HSEsol run on monoclinic Be1 F2 H2 O6 S1 Sr2 (C2) finished: calculated electronic band gap = 7.44 eV
r2SCAN run on Tm2Ru2Sn (C2/c), (11-1) surface (remark: on (11−1), next to Ru and Tm) finished: E_a(N2* dissociation, r2SCAN) = 0.99 eV, energy of the N2 dissociation transition state with the r2SCAN functional = -0.79 eV, final-state energy for N2 dissociation onto adjacent sites (r2SCAN) = -2.09 eV
r2SCAN run on monoclinic B2 Eu1 O4 (C2/c), neutral B monovacancy (V_B) finished: total magnetic moment change ΔM upon vacancy formation = -3 μ_B
PBEsol run on Nb2PSe2 (P63/mmc), (0001) surface finished: surface energy per unit area = 0.08 J/m²
r2SCAN+rVV10 run on orthorhombic barium palladium hydride (Ba2PdH4) (Pnma), (210) face finished: surface energy per unit area = 0.68 J/m²
r2SCAN run on trigonal As2 Ba3 Hg1 Na2 S2 (P-3m1) finished: calculated electronic band gap = 1.20 eV
r2SCAN run on CeN (Fm-3m), no spin finished: calculated electronic band gap = 0.00 eV; vs experiment: CeN (Fm-3m): band gap 0 eV (a metal, no gap)
r2SCAN+rVV10 run on rhombohedral Sr-Au compound Sr4Au7 (R-3m) finished: net spin moment = 0.00 μB per atom